Relaxed structures from a DFT study of these cases:
- H2 adsorbed on a full inhibitor layer of butyl(dimethylamino)dimethylsilane (bound by SiMe2(nBu)(NMe2) → SiC8H20N* + ½ H2; 1.3 per nm²) on bare Cu(111)
- the reaction C8H20NSi* + H2 → SiMe2(nBu)(NMe2) + H* at a full inhibitor layer of butyl(dimethylamino)dimethylsilane (bound by SiMe2(nBu)(NMe2) → SiC8H20N* + ½ H2; 1.3 per nm²) on bare Cu(111)

They can include metastable forms and reference structures, such as a clean host or a free molecule. Learned potentials proposed many of the starting structures, and made any amorphous part.

A slab (C8Cu108H21NSi), relaxed in r2SCAN+rVV10 with the first 54 atoms held:
139
Lattice="13.0813 0 0 -6.5407 11.3288 0 0 0 27.5" pbc="T T F"
Cu 2.907 0 6
Cu 7.267 0 6
Cu 11.628 0 6
Cu 0.727 1.259 6
Cu 5.087 1.259 6
Cu 9.448 1.259 6
Cu -1.454 2.518 6
Cu 2.907 2.518 6
Cu 7.267 2.518 6
Cu 0.727 3.776 6
Cu 5.087 3.776 6
Cu 9.448 3.776 6
Cu -1.454 5.035 6
Cu 2.907 5.035 6
Cu 7.267 5.035 6
Cu -3.634 6.294 6
Cu 0.727 6.294 6
Cu 5.087 6.294 6
Cu -1.454 7.552 6
Cu 2.907 7.552 6
Cu 7.267 7.552 6
Cu -3.634 8.811 6
Cu 0.727 8.811 6
Cu 5.087 8.811 6
Cu -5.814 10.07 6
Cu -1.454 10.07 6
Cu 2.907 10.07 6
Cu 1.454 0 8.056
Cu 5.814 0 8.056
Cu 10.174 0 8.056
Cu -0.727 1.259 8.056
Cu 3.634 1.259 8.056
Cu 7.994 1.259 8.056
Cu 1.454 2.518 8.056
Cu 5.814 2.518 8.056
Cu 10.174 2.518 8.056
Cu -0.727 3.776 8.056
Cu 3.634 3.776 8.056
Cu 7.994 3.776 8.056
Cu -2.907 5.035 8.056
Cu 1.454 5.035 8.056
Cu 5.814 5.035 8.056
Cu -0.727 6.294 8.056
Cu 3.634 6.294 8.056
Cu 7.994 6.294 8.056
Cu -2.907 7.552 8.056
Cu 1.454 7.552 8.056
Cu 5.814 7.552 8.056
Cu -5.087 8.811 8.056
Cu -0.727 8.811 8.056
Cu 3.634 8.811 8.056
Cu -2.907 10.07 8.056
Cu 1.454 10.07 8.056
Cu 5.814 10.07 8.056
Cu 2.177 1.242 10.107
Cu 10.897 1.244 10.088
Cu -0.009 2.506 10.09
Cu 4.366 2.481 10.118
Cu 8.716 2.501 10.085
Cu -2.177 3.778 10.118
Cu 2.176 3.768 10.087
Cu 6.534 3.763 10.085
Cu -0.009 5.023 10.092
Cu 4.351 5.027 10.087
Cu 8.713 5.018 10.093
Cu -2.192 6.278 10.087
Cu 2.153 6.285 10.116
Cu 6.531 6.28 10.098
Cu -0.009 7.542 10.082
Cu 4.357 7.542 10.093
Cu 8.711 7.536 10.086
Cu -2.174 8.794 10.125
Cu 2.176 8.8 10.084
Cu 6.536 8.799 10.096
Cu -4.359 10.068 10.108
Cu -0.008 10.082 10.149
Cu 4.359 10.059 10.089
Cu -2.191 11.315 10.087
Cu 2.145 11.318 10.14
Cu 6.534 11.317 10.094
Cu 6.525 1.224 10.164
Cu 0.707 1.241 12.134
Cu 9.473 1.266 12.11
Cu 2.877 2.533 12.116
Cu 7.267 2.53 12.103
Cu 11.627 2.505 12.135
Cu 0.722 3.745 12.119
Cu 5.075 3.761 12.101
Cu 9.44 3.767 12.131
Cu 2.894 5.027 12.127
Cu 7.253 5.024 12.133
Cu 5.076 6.274 12.135
Cu 9.41 6.272 12.124
Cu 2.905 7.533 12.128
Cu 7.244 7.534 12.139
Cu -3.675 8.762 12.109
Cu 0.738 8.792 12.091
Cu 5.084 8.79 12.137
Cu -1.49 10.043 12.148
Cu 2.936 10.037 12.108
Cu 7.252 10.052 12.133
Cu 5.084 11.313 12.132
Cu 5.048 1.205 12.222
Cu -1.465 5.019 12.184
Cu 0.715 6.275 12.181
Cu -1.465 7.527 12.172
Cu -3.664 11.323 12.167
Cu 7.321 0.001 12.366
H -0.739 6.282 13.118
C 4.485 0.039 13.894
H -1.987 10.271 14.083
H 3.484 0.291 14.286
H 6.354 3.006 14.431
N 7.341 0.012 14.569
H 3.84 2.956 14.588
H 1.896 9.532 14.589
H 9.418 0.361 14.727
H 8.429 1.828 14.742
H 5.06 5.119 14.741
H 0.144 9.319 14.693
H 2.548 5.108 14.844
C 0.978 9.944 15.023
Si 5.749 0.683 15.103
C 8.48 0.796 15.09
C 5.847 2.542 15.291
C 4.469 3.189 15.463
C 4.533 4.705 15.613
C 3.157 5.341 15.726
H 3.222 6.429 15.797
H 1.056 9.887 16.116
H 8.503 0.786 16.189
H 6.471 2.766 16.166
H 3.948 2.76 16.328
H 5.146 4.959 16.486
H 2.618 4.973 16.603
H -1.352 10.241 16.791
C -1.178 11.319 16.803
H 4.453 0.461 17.185
H 6.161 0.198 17.521
